Simulation summary

r2SCAN gives CaNi2Ge2 (P-3m1) a net magnetic moment μ of 0.00 Bohr magnetons per atom. r²SCAN+rVV10 predicts that cubic perovskite CsCaF3 (Pm-3m) has a net magnetic moment μ of 0.00 Bohr magnetons per atom. r2SCAN predicts that Y<sub>3</sub>Au<sub>3</sub>Bi<sub>2</sub>Sb<sub>2</sub> (I2<sub>1</sub>3) has a net magnetic moment μ of 0.00 Bohr magnetons per atom. r²SCAN+rVV10 predicts that SrBe<sub>2</sub>N<sub>2</sub> (I4/mcm) has a net magnetic moment μ of 0.00 Bohr magnetons per atom. r²SCAN+rVV10 gives BaP<sub>3</sub> (C2/m) a net magnetic moment μ of 0.00 Bohr magnetons per atom. r2SCAN gives BaY<sub>2</sub>S<sub>4</sub> (Pnma) a net magnetic moment μ of 0.00 Bohr magnetons per atom. r²SCAN+rVV10 predicts that Tl<sub>3</sub>Bi<sub>2</sub>I<sub>9</sub> (P-3m1) has a net magnetic moment μ of 0.00 Bohr magnetons per atom. r2SCAN gives TiRuRhIn (R-3m) a net magnetic moment μ of 0.00 Bohr magnetons per atom. PBE predicts that CaRh<sub>3</sub>CdSn (P3m1) has a net magnetic moment μ of 0.00 Bohr magnetons per atom. r2SCAN predicts that Ti2TcB4 (Imm2, orthorhombic) has a net magnetic moment μ of 0.00 Bohr magnetons per atom. r²SCAN+rVV10 predicts that Sn<sub>2</sub>TeBr<sub>2</sub> (P-3m1) has a net magnetic moment μ of 0.00 Bohr magnetons per atom. r2SCAN predicts that GeOs<sub>2</sub>AsS<sub>2</sub> (Cm) has a net magnetic moment μ of 0.00 Bohr magnetons per atom.